Calculated properties

NbCaO₄ in P-1 by DFT-PBEsol => modulus of rigidity (Hill average) 38.86 GPa, isotropic Young's modulus in the Voigt–Reuss–Hill (VRH) scheme 103.3 GPa, Poisson's ratio ν_H in the Hill approximation 0.329, isotropic aggregate V_P 6.251 km/s, polycrystalline transverse sound velocity 3.157 km/s
Hf12IrPt3 in Fm-3 by PET-MAD-S 1.6 (machine-learned potential) => modulus of rigidity (Hill average) 15.27 GPa, isotropic Young's modulus in the Voigt–Reuss–Hill (VRH) scheme 44.05 GPa, ω_max(Γ) of the simulation cell 204.7 cm⁻¹, energy of mixing ΔE_mix (reference states: Hf₃Pt and Hf₃Ir, both in space group Pm-3n) -3.403 meV per atom, Poisson's ratio ν_H in the Hill approximation 0.442
ordered Al₀.₂Ga₀.₈P₀.₄As₀.₆ in Cm by PET-OMAD-S+D3(BJ) (machine-learned potential) => modulus of rigidity (Hill average) 40.34 GPa, isotropic Young's modulus in the Voigt–Reuss–Hill (VRH) scheme 102.8 GPa, ω_max(Γ) of the simulation cell 437.0 cm⁻¹, energy of mixing ΔE_mix (reference states: Al₅P₂As₃ and Ga₅P₂As₃, both in space group Imm2) -1.345 meV per atom, Poisson's ratio ν_H in the Hill approximation 0.274, empirically estimated Vickers hardness 6.092 GPa
Cu₈PdNi₃Si₄ in Immm by PET-OMat-S (machine-learned potential) => modulus of rigidity (Hill average) 31.59 GPa, isotropic Young's modulus in the Voigt–Reuss–Hill (VRH) scheme 88.84 GPa, ω_max(Γ) of the simulation cell 293.9 cm⁻¹, energy of mixing ΔE_mix (reference states: NiCu₂Si and PdCu₂Si, both in space group I4/mmm) 5.131 meV per atom, Poisson's ratio ν_H in the Hill approximation 0.406, isotropic aggregate V_P 5.026 km/s
Mg2ScPd2 in P-3m1 by PET-OMAD-S (machine-learned potential) => modulus of rigidity (Hill average) 29.73 GPa, isotropic Young's modulus in the Voigt–Reuss–Hill (VRH) scheme 79.36 GPa, C11 122.5 GPa, C12 65.78 GPa, C13 56.29 GPa, C33 118.8 GPa
ordered AcOBr₀.₇₅Cl₀.₂₅ in I4mm by MACE-MPA-0 (machine-learned potential) => modulus of rigidity (Hill average) 29.36 GPa, isotropic Young's modulus in the Voigt–Reuss–Hill (VRH) scheme 75.74 GPa, ω_max(Γ) of the simulation cell 467.6 cm⁻¹, energy of mixing ΔE_mix (reference states: AcOBr and AcOCl, both in space group P4/nmm) 3.301 meV per atom, Poisson's ratio ν_H in the Hill approximation 0.290, isotropic aggregate V_P 3.636 km/s
TaNb2Mo3 in Pmma by SevenNet-0 (machine-learned potential) => modulus of rigidity (Hill average) 34.29 GPa, isotropic Young's modulus in the Voigt–Reuss–Hill (VRH) scheme 97.89 GPa, Poisson's ratio ν_H in the Hill approximation 0.427, isotropic aggregate V_P 5.039 km/s, polycrystalline transverse sound velocity 1.793 km/s, Θ_D (elastic) 236.0 K
Co₄Ir₃ in R3m by MACE-MPA-0 (machine-learned potential) => modulus of rigidity (Hill average) 134.6 GPa, isotropic Young's modulus in the Voigt–Reuss–Hill (VRH) scheme 345.5 GPa, C11 531.6 GPa, C12 199.8 GPa, C13 133.0 GPa, C33 427.1 GPa
PbSr₂F₆ in Immm by PET-MAD-S 1.6 (machine-learned potential) => modulus of rigidity (Hill average) 31.85 GPa, isotropic Young's modulus in the Voigt–Reuss–Hill (VRH) scheme 83.61 GPa, ω_max(Γ) of the simulation cell 328.4 cm⁻¹, Poisson's ratio ν_H in the Hill approximation 0.313, isotropic aggregate V_P 4.600 km/s, polycrystalline transverse sound velocity 2.401 km/s
CdZnMgS₂Se in Cc by PET-MAD-S 1.6 (machine-learned potential) => modulus of rigidity (Hill average) 21.08 GPa, isotropic Young's modulus in the Voigt–Reuss–Hill (VRH) scheme 56.62 GPa, ω_max(Γ) of the simulation cell 342.8 cm⁻¹, energy of mixing ΔE_mix (reference states: Mg₂CdS₂Se and Zn₂CdS₂Se, both in space group Cmc21) 3.842 meV per atom, Poisson's ratio ν_H in the Hill approximation 0.343, isotropic aggregate V_P 4.653 km/s
Au₆CsFrSe₄ in C2/m by PET-MAD-S 1.6 (machine-learned potential) => modulus of rigidity (Hill average) 5.92 GPa, isotropic Young's modulus in the Voigt–Reuss–Hill (VRH) scheme 15.36 GPa, ω_max(Γ) of the simulation cell 235.3 cm⁻¹, energy of mixing ΔE_mix (reference states: FrAu₃Se₂ and CsAu₃Se₂, both in space group P-3m1) -0.216 meV per atom, Poisson's ratio ν_H in the Hill approximation 0.298, isotropic aggregate V_P 1.582 km/s
RuTa₂Sc in Immm by PET-OMat-S (machine-learned potential) => modulus of rigidity (Hill average) 74.25 GPa, isotropic Young's modulus in the Voigt–Reuss–Hill (VRH) scheme 193.3 GPa, Poisson's ratio ν_H in the Hill approximation 0.302, isotropic aggregate V_P 4.678 km/s, polycrystalline transverse sound velocity 2.493 km/s, Θ_D (elastic) 318.5 K
AlLa₂Si in Pmc2₁ by PET-OMAD-S (machine-learned potential) => modulus of rigidity (Hill average) 24.19 GPa, isotropic Young's modulus in the Voigt–Reuss–Hill (VRH) scheme 63.52 GPa, Poisson's ratio ν_H in the Hill approximation 0.313, isotropic aggregate V_P 4.112 km/s, polycrystalline transverse sound velocity 2.146 km/s, Θ_D (elastic) 240.4 K
PtTi₂Se₆ in P-31m by r2SCAN+rVV10 => modulus of rigidity (Hill average) 17.29 GPa, isotropic Young's modulus in the Voigt–Reuss–Hill (VRH) scheme 44.44 GPa, C11 102.0 GPa, C12 34.07 GPa, C13 14.75 GPa, C33 33.23 GPa
In₂Ni₅Cu in Amm2 by SevenNet-l3i5 (machine-learned potential) => modulus of rigidity (Hill average) 37.30 GPa, isotropic Young's modulus in the Voigt–Reuss–Hill (VRH) scheme 102.7 GPa, ω_max(Γ) of the simulation cell 239.5 cm⁻¹, energy of mixing ΔE_mix (reference states: Cu₃In and Ni₃In, both in space group P63/mmc) -7.583 meV per atom, Poisson's ratio ν_H in the Hill approximation 0.377, isotropic aggregate V_P 4.529 km/s
Ga2AlInP3As in Cm by GFN1-xTB (tight binding) => modulus of rigidity (Hill average) 32.09 GPa, isotropic Young's modulus in the Voigt–Reuss–Hill (VRH) scheme 83.49 GPa, Poisson's ratio ν_H in the Hill approximation 0.301, empirically estimated Vickers hardness 4.845 GPa, isotropic aggregate V_P 5.271 km/s, polycrystalline transverse sound velocity 2.813 km/s